DFT results

DFT (PBEsol) run on Y6Rh5Cu (space group Cmmm), (010) surface, 7.2 Å film (remark: doubtful) finished: density of states within about 0.2 eV of the Fermi level = 0.636 states/eV per atom
MS-B86bl run on InAl2PSb2 (space group P3m1), (11-20) surface, 6.4 Å film finished: electron affinity = 4.62 eV
HISS run on K5LiSb2 (space group R-3m), (11-20) surface, 11.9 Å film finished: computed smallest direct gap = 0.892 eV
DFT-LDA run on AlF6MnTl (space group P312), O-for-F substitution, 1 in 18 (remark: doubtful: it includes the strain energy of another functional's geometry) finished: substitution energy = 1.41 eV